ScAl<sub>2</sub>B<sub>2</sub>N<sub>5</sub> in Imm2, at the lattice parameters of GaAl<sub>2</sub>B<sub>2</sub>N<sub>5</sub>; DSH; theoretical band gap E<sub>g</sub> 3.59 eV
β-NaS in P63/mmc; HSE06; theoretical band gap E<sub>g</sub> 2.37 eV